r2SCAN+rVV10 gives a Mo atom (in C6H16MoN3; bonded to 3 N, and to O of the surface) of the adsorbed product of the step O-Mo(NtBu)2(NMe2)* → O-Mo(NtBu)(NMe2)(NH)* + Me2C=CH2 (earlier: Mo(NtBu)2(NMe2)2 binds at O-H and loses NMe2 as HNMe2) on α-cristobalite SiO2(101) with 4.9 single silanols per nm² (coverage 0.61 per nm²) (remark: the product may have lower forms) a distance from Mo to its nearest bonded N neighbour of 1.73 Å, a longest Mo–N bond of 1.93 Å, an adsorbate–surface Mo–O bond length of 1.91 Å and a perpendicular height above the outermost heavy atom of the adsorbate-free substrate of 1.5 Å.